- Na$_5$Hf$_2$F$_{13}$ in C2/m, monoclinic, conduction-band electrons: r2SCAN with spin–orbit coupling (S²σ/τ)_max at T = 300 K 7.2 ×10¹⁰ W/(m K² s), (S²σ/τ)_max at T = 600 K 13 ×10¹⁰ W/(m K² s), (S²σ/τ)_max at T = 900 K 16 ×10¹⁰ W/(m K² s)
- CsCu$_2$Br$_3$ in Cmcm, orthorhombic, conduction-band electrons: r2SCAN with spin–orbit coupling (S²σ/τ)_max at T = 300 K 2.4 ×10¹⁰ W/(m K² s), (S²σ/τ)_max at T = 600 K 6.5 ×10¹⁰ W/(m K² s), (S²σ/τ)_max at T = 900 K 11 ×10¹⁰ W/(m K² s)